Calculated properties

GdZn₂ (Imma, No. 74) | r2SCAN | energy gain ΔE of the spin-spiral (SS) state vs. the lowest collinear state 0.0 meV per magnetic atom | magnitude of the spin-spiral wave vector q 0 ° per nm | spin-spiral turn angle between the closest neighbors that turn, measured from collinear alignment 0.00 deg | fraction of the spin-twist energy cost canceled by competing exchange interactions 5 %
K2P2S6 (Immm) | HSE06 | theoretical energy band gap 2.63 eV